{"compound": "a-InGaZnO (In:Ga:Zn = 10:1:1)", "system": "O atom (neighbours In at 2.01 Å (which has 6 O), In at 2.10 Å (6 O), In at 2.11 Å (6 O)), melt-quench model no. 7, without defects, 1 eV smearing, energy calibration from the experimental ZnO peak position", "method": "r²SCAN with a full core hole", "remark": "such values missed their lab check; a learned potential made the glass", "E_onset (O K-edge, σ = 0.25 Mb) [eV]": 531.08, "E_centroid (O K-edge XAS, 528–548 eV) [eV]": 538.73, "O K-edge XANES peak energy (peak 1 of 5) [eV]": 533.0, "energy of the 2nd of 5 peaks in the O K-edge XANES [eV]": 536.4, "energy position of peak 3 of 5 in the O K-edge absorption spectrum [eV]": 539.3, "energy of the 4th of 5 peaks in the oxygen K-edge X-ray absorption spectrum [eV]": 542.9}
{"compound": "a-InGaZnO (In:Ga:Zn = 2:3:1)", "system": "O atom (neighbours Ga at 1.87 Å (which has 4 O), Ga at 1.94 Å (5 O), In at 2.29 Å (6 O)), melt-quench model no. 5, without defects, 1 eV smearing, energy calibration from the experimental ZnO peak position", "method": "r²SCAN with half a core hole", "remark": "such values missed their lab check; a learned potential made the glass", "E_onset (O K-edge, σ = 0.25 Mb) [eV]": 532.06, "E_centroid (O K-edge XAS, 528–548 eV) [eV]": 538.68, "O K-edge XANES peak energy (peak 1 of 4) [eV]": 534.0, "energy of the 2nd of 4 peaks in the O K-edge XANES [eV]": 536.8, "energy position of peak 3 of 4 in the O K-edge absorption spectrum [eV]": 539.9, "energy of the 4th of 4 peaks in the oxygen K-edge X-ray absorption spectrum [eV]": 543.9}
{"compound": "indium gallium oxide (amorphous, 1 In per 2 Ga)", "system": "O atom (neighbours Ga at 1.91 Å (which has 6 O), In at 2.09 Å (5 O), In at 2.23 Å (6 O)), melt-quench model no. 7, without defects, 1 eV smearing, energy calibration from the experimental ZnO peak position", "method": "r²SCAN with half a core hole", "remark": "such values missed their lab check; a learned potential made the glass", "E_onset (O K-edge, σ = 0.25 Mb) [eV]": 531.29, "E_centroid (O K-edge XAS, 528–548 eV) [eV]": 538.92, "O K-edge XANES peak energy (peak 1 of 3) [eV]": 535.8, "energy of the 2nd of 3 peaks in the O K-edge XANES [eV]": 540.3, "energy position of peak 3 of 3 in the O K-edge absorption spectrum [eV]": 546.4}
{"compound": "a-InGaZnO (In:Ga:Zn = 2:1:2)", "system": "O atom (neighbours In at 2.06 Å (which has 6 O), In at 2.08 Å (5 O), Zn at 2.09 Å (5 O), Zn at 2.20 Å (5 O)), melt-quench model no. 5, without defects, 1 eV smearing, energy calibration from the experimental ZnO peak position", "method": "r²SCAN with half a core hole", "remark": "such values missed their lab check; a learned potential made the glass", "E_onset (O K-edge, σ = 0.25 Mb) [eV]": 531.26, "E_centroid (O K-edge XAS, 528–548 eV) [eV]": 538.66, "O K-edge XANES peak energy (peak 1 of 4) [eV]": 535.0, "energy of the 2nd of 4 peaks in the O K-edge XANES [eV]": 537.8, "energy position of peak 3 of 4 in the O K-edge absorption spectrum [eV]": 540.4, "energy of the 4th of 4 peaks in the oxygen K-edge X-ray absorption spectrum [eV]": 546.1}